Computed values

At the HSE06-D3(BJ)//r2SCAN+rVV10 level, the reaction O-Si(SiCl3)(OH)2* + H2O → O-Si(OH)3* + SiHCl3 (co-reactant's ligand exchange; following O-H* + Si2Cl6 → O-Si(SiCl3)Cl2* + HCl and then O-Si(SiCl3)Cl2* + H2O → O-Si(SiCl3)Cl(OH)* + HCl and then O-Si(SiCl3)Cl(OH)* + H2O → O-Si(SiCl3)(OH)2* + HCl; the grafted Si is bonded to one O of the surface; SiCl3 = trichlorosilyl) on α-cristobalite SiO2(101) with 4.9 single silanols per nm² (1.63 nm² cell) (remark: not checked against measurements) shows an adsorption energy prior to reaction (negative values indicate binding) of -0.77 eV, an overall reaction energy ΔE (isolated reactants → isolated products) of -0.81 eV, a ΔE$_{rxn}$ (separated reactants → separated products, best site found) of -1.00 eV, a ΔE (separated reactants → adsorbed products, before desorption) of -1.44 eV and a desorption energy of the gaseous byproduct of 0.63 eV.